1. Y3As2Bi in P-3m1: HSE06 formation energy -1.6 eV/atom
2. ordered Sc0.25Al0.75N in Amm2: QSGW theoretical Eg 5.0 eV